Simulation summary

Q: What does DFT-PBEsol give for Co3CuAu5In6 (space group No. 8) (two solute atoms far from each other) (remark: doubtful)?
A: The total spin moment per cell is 4.98 μ_B.

Task: estimate the DFT-PBEsol result for a vanadium-for-silicon substitution (site 5 of 5) in 15R-SiC (space group No. 160) (substitution level 1/35).
Answer: total spin moment per cell 1 μ_B and maximum site-projected spin moment 0.741 μ_B

Q: What does vdW-DF-C09 give for a vanadium-for-zinc substitution (4-fold site) in Zn2Mo3O8 (space group No. 186) (substitution level 1/4) (remark: doubtful: the moment doesn't fit the electron count, so bands are partly filled on this k-mesh)?
A: The total spin moment per cell is 1.731 μ_B and the maximum site-projected spin moment is 1.463 μ_B.

Q: What does DFT-r2SCAN give for a magnesium-for-lithium substitution (Mg_{Li}) in LiMnO2 (space group No. 70) (substitution level 1/8)?
A: The total spin moment per cell is 1 μ_B and the maximum site-projected spin moment is 4.168 μ_B.

Q: What does DFT-PBEsol give for an oxygen-for-nitrogen substitution (O_{N}) (6-fold site) in Ca3NbN3 (space group No. 63) (substitution level 1/12) (remark: doubtful)?
A: The total spin moment per cell is 0.105 μ_B and the maximum site-projected spin moment is 0.014 μ_B.

Q: What does PBEsol+D3(BJ) give for a gallium-for-silicon substitution (Ga_{Si}) in Zn2SiO4-V (space group No. 74) (substitution level 1/4) (remark: doubtful)?
A: The total spin moment per cell is 0.498 μ_B and the maximum site-projected spin moment is 0.084 μ_B.

Task: estimate the r2SCAN+D3(BJ)-ATM result for V substituting for Mg in MgAl2O4 (space group Cmcm) (1 in 10).
Answer: total spin moment per cell 3 μ_B and maximum site-projected spin moment 2.337 μ_B

Task: estimate the DFT-PBEsol result for a manganese-for-zinc substitution (Mn_{Zn}) (site 1 of 2) in Mg2CdZn2O5 (space group No. 44) (substitution level 1/10).
Answer: total spin moment per cell 4.905 μ_B and maximum site-projected spin moment 3.860 μ_B

Task: estimate the DFT-r2SCAN result for a neutral sodium-site vacancy (V_{Na}) in RbNaO (space group No. 129) (supercell size: 24 atoms).
Answer: total spin moment per cell 1 μ_B and maximum site-projected spin moment 0.177 μ_B

Task: estimate the WC result for a neutral nitrogen-site vacancy (V_{N}) (site 4 of 4) in Hf3Si3N8 (space group No. 5) (supercell size: 28 atoms).
Answer: total spin moment per cell 0.998 μ_B and maximum site-projected spin moment 0.386 μ_B

Q: What does TASK give for a neutral Li interstitial in Sr4P2ClBr (space group P2/m) (32-atom cell) (remark: doubtful: the moment doesn't fit the electron count, so bands are partly filled on this k-mesh)?
A: The total spin moment per cell is 0.667 μ_B and the maximum site-projected spin moment is 0.019 μ_B.

Q: What does DFT-HSE06 give for a bismuth-for-calcium substitution (Bi_{Ca}) in orthorhombic CaVO3 (space group No. 62) (substitution level 1/8) (remark: doubtful: the cells may be in different spin or electronic states, so their differences needn't come from the stated change)?
A: The total spin moment per cell is 9 μ_B.